Simulation summary

## rhombohedral Co1 Ge1 O6 Tl2 (R3), Sn atom occupying a Tl lattice site (Sn_Tl) (site 2 of 2), site fraction 1/8
HSE06 hybrid DFT results
remark: doubtful: it includes the strain energy of another functional's geometry
ΔE_sub: -2.1 eV

## monoclinic ordered GeS0.25Te0.75 (Cm), P atom occupying a Te lattice site (P_Te) (site 1 of 4), site fraction 1/12
r2SCAN meta-GGA results
ΔE_sub: 0.7 eV

## trigonal Au3 In4 Sb2 (P3m1), Ni atom occupying an Au lattice site (Ni_Au) (next to 7 In and 1 Sb), site fraction 1/12
HSE06 hybrid DFT results
ΔE_sub: 0.0 eV

## monoclinic ordered InP0.125As0.875 (Cm), Sb atom occupying an As lattice site (Sb_As) (site 4 of 7), site fraction 1/21
r2SCAN+D3(BJ)-ATM results
ΔE_sub: 0.5 eV

## MoNi2Si3 (Pmc21), V substituting for Mo, 1 in 4
vdW-DF2 results
ΔE_sub: 0.1 eV

## CuAl2-type FeSn2, Ir atom occupying a Fe lattice site (Ir_Fe), site fraction 1/8
r2SCAN+rVV10 results
remark: not the ground state
ΔE_sub: -0.9 eV

## cubic Mg3 Ni1 O4 (Pm-3m), Pd atom occupying a Ni lattice site (Pd_Ni), site fraction 1/8
r2SCAN meta-GGA results
ΔE_sub: 2.3 eV

## orthorhombic Cs1 Cu1 S3 U1 (Cmcm), N atom occupying a S lattice site (N_S) (6-fold site), site fraction 1/18
SevenNet-0 (machine-learned potential) results
ΔE_sub: 1.2 eV

## cubic Cr3 Si1 (Pm-3n), Fe atom occupying a Si lattice site (Fe_Si), site fraction 1/8
r2SCAN meta-GGA results
ΔE_sub: 2.1 eV

## hexagonal Mo1 Si1 Ta1 (P-62m), Mn atom occupying a Mo lattice site (Mn_Mo), site fraction 1/9
DFT (PBEsol) results
ΔE_sub: 0.0 eV

## monoclinic Ga1 In5 P1 Sb5 (Cm), Mg atom occupying an In lattice site (Mg_In) (site 1 of 5), site fraction 1/15
PET-OMat-S+D3(BJ) (machine-learned potential) results
ΔE_sub: -0.1 eV

## trigonal Hf1 N6 Ta3 Zr2 (P3m1), Ru atom occupying a Ta lattice site (Ru_Ta) (site 1 of 3), site fraction 1/12
HSE06 hybrid DFT results
remark: doubtful: it includes the strain energy of another functional's geometry
ΔE_sub: 3.8 eV

## Ag2CdGeS4 (Pmn21), Se substituting for S (site 2 of 3), 1 in 16
HSE06 hybrid DFT results
ΔE_sub: 0.2 eV

## B-V2O5 (C2/c), Mo atom occupying a vanadium lattice site (Mo_V), site fraction 1/12
r2SCAN meta-GGA results
ΔE_sub: 1.0 eV

## V3Ni (Pm-3n), Zr substituting for V, 1 in 24
r2SCAN meta-GGA results
ΔE_sub: 0.8 eV

## tetragonal Cu2 In1 Ni1 (P4/mmm), Cd atom occupying an In lattice site (Cd_In), site fraction 1/8
optB88-vdW results
remark: doubtful: it includes the strain energy of another functional's geometry
ΔE_sub: 0.0 eV

## trigonal Hf1 Mo1 N2 (P312), In atom occupying a Mo lattice site (In_Mo) (site 3 of 3), site fraction 1/9
r2SCAN+SOC results
remark: doubtful: it includes the strain energy of another functional's geometry
ΔE_sub: 2.9 eV

## tetragonal Ag1 B1 Hg2 Se4 (I-4), Sb atom occupying a Hg lattice site (Sb_Hg) (site 1 of 2), site fraction 1/8
DFT-LDA results
remark: doubtful: it includes the strain energy of another functional's geometry
ΔE_sub: 1.6 eV

## tetragonal Ge5 Te1 Y8 (I-4), Pb atom occupying a Ge lattice site (Pb_Ge) (site 1 of 2), site fraction 1/10
PET-OMat-S (machine-learned potential) results
ΔE_sub: 0.9 eV

## monoclinic Au2 Co1 Cu1 Sn4 (P2/m), Pt atom occupying a Cu lattice site (Pt_Cu), site fraction 1/4
DFT (PBEsol) results
ΔE_sub: -1.0 eV

## orthorhombic Cu2 S4 Si1 Zn1 (Pmn2_1), Ca atom occupying a Cu lattice site (Ca_Cu), site fraction 1/8
r2SCAN+rVV10 results
remark: doubtful: it includes the strain energy of another functional's geometry
ΔE_sub: -0.7 eV

## Heusler TiCo2Ga, Nb atom occupying a Ti lattice site (Nb_Ti), site fraction 1/8
r2SCAN meta-GGA results
ΔE_sub: 0.6 eV

## Pd3Ag7 (P-1), Zn substituting for Ag (site 3 of 4), 1 in 21
PET-OMat-S (machine-learned potential) results
ΔE_sub: -0.7 eV

## A15 V3Ir (Pm-3n), Pb substituting for V, 1 in 24
DFT-LDA results
remark: doubtful: it includes the strain energy of another functional's geometry
ΔE_sub: 2.9 eV